Computed values

La₂RhIn₈ (space group P4/mmm, No. 123), r2SCAN structure / r2SCAN + Boltzmann transport with a constant mean free path (remark: this method missed its lab check; so anisotropic that a polycrystal's value can lie far from the mean) / 295 K Hall concentration (unsigned, from the mean Hall coefficient): 1.73 ×10²² cm⁻³ / Hall mobility μ_H at 295 K per nanometer of mean free path: 2.01 cm² V⁻¹ s⁻¹
O/W(110) adlayer system with atomic O, 1.14 nm² cell / rev-vdW-DF2 / work function for an areal density of 0.9 adsorbates per nm²: 5.04 eV / Δq_Bader per adsorbate (mean, negative for electron gain) at 0.9 nm⁻²: -1.12 e / work function for an areal density of 2.6 adsorbates per nm²: 5.02 eV / Δq_Bader per adsorbate (mean, negative for electron gain) at 2.6 nm⁻²: -1.13 e / work function for an areal density of 5.3 adsorbates per nm²: 5.16 eV / Δq_Bader per adsorbate (mean, negative for electron gain) at 5.3 nm⁻²: -1.10 e
dissociative electron attachment to gas-phase MgBr(OH) forming OH⁻ and MgBr / r2SCAN-D4//ωB97X-D3(BJ) (remark: not checked against measurements) / thermodynamic threshold energy at 0 K: 2.81 eV
clean C54-TiSi₂(001), surface Si atom (bonded to 4 Ti and Si, and to Hf of the adsorbate; level with the adsorbate-free surface's top heavy atom; one of 2 alike) beside intact adsorbed Hf(NMe2)4, coverage 0.64 per nm² / r2SCAN+rVV10 (remark: the thin slab distorts; the surface is metastable, as it has a lower form) / distance from Si to its nearest bonded Ti neighbour: 2.55 Å / longest Si-Ti bond distance: 2.84 Å / internuclear distance of the silicon-silicon bond: 2.57 Å / r(Si_surf–Hf_ads): 2.85 Å
first TS on the Si–O cleavage pathway for F⁻ attack on the SiO₂ model cluster Si(OH)F₂-OSi(OH)₃ in aqueous solution, 3 further explicit waters, etchant at 1 mol/L, associative path; at this point: Si-F forms / B3LYP-D4/C-PCM / length of the Si–O bond to the leaving group: 1.613 Å / imaginary-mode frequency ν_i (magnitude): 201 cm-1 / Si-F distance (forming bond): 2.259 Å / bond angle between the attacking and departing groups: 83 degrees
gas-phase dissociative ionization e⁻ + AlMe3(py) → AlMe3 + pyridine⁺ + 2 e⁻, py: pyridine / B2GP-PLYP-D3(BJ)//ωB97X-D3(BJ) (remark: not checked against measurements) / thermodynamic threshold energy at 0 K: 10.26 eV
IrAl (space group Pm-3m, No. 221), randomly placed Ir atoms on Al sites, 11.8 per 100 lattice sites, or 24% of the Al sites / GGA-PBEsol (remark: a cell changed shape, which a film might not allow) / crystallographic density D_x: 15.6 g/cc / (V − V_perfect)/V_perfect at equal number of lattice sites (uncertainty ≥ 0.5 pp): 2.9 %
interstitial F in amorphous In-Zn oxide (In:Zn = 2:1), at a site where it rests at charge -1 as a fluoride ion, with F bonded to Zn at 1.98 Å, Zn at 1.98 Å, In at 2.46 Å, Fermi level at the conduction band minimum, against ½F2 / HSE06 (relaxed in HSE06) (remark: a learned potential made the glass; not checked against measurements; one site in one model) / energy of formation for charge state -1: -2.68 eV